Calculated properties

Compound & Symmetry & Functional & Result \\
\hline
Ga3AuLa4 & Pmm2, no. 25 & r2SCAN & N(EF) with SOC 0.82 per eV per atom \\
Sc6NiSb2 & P-62m & r2SCAN & N(EF) with SOC 0.67 per eV per atom \\
Pt5MgGe & P4/mmm, no. 123 & r2SCAN & N(EF) with SOC 0.62 per eV per atom \\
FeCo8Ir2 & C2/m & r2SCAN & N(EF) with SOC 0.75 per eV per atom; cohesive energy with SOC 4.93 eV/atom \\